DFT results

MnP-type PtSi, neutral point defect v(Si), 32-atom simulation cell
functional: PBEsol
density of electronic states g(E) within roughly 0.4 eV on either side of the Fermi level: 0.231 states/eV per atom

S4SnZr (space group P-3m1)
functional: PBE+D3(BJ)
length of lattice vector a: 3.651 Å
c lattice constant: 23.02 Å

Al3As4Ga2Sb (space group R3m), (11-20) surface plane, slab thickness = 6.1 Å
functional: r2SCAN
remark: doubtful: it includes the strain energy of another functional's geometry
surface energy: 0.77 J/m2

NaCl-type InP, point defect Si(P), substitution level 1/16
functional: PBEsol
length of lattice vector a: 5.467 Å
mean distance between the dopant and its 6 nearest neighbours: 2.790 Å
atomic volume change ΔΩ/Ω_0: 0.620 %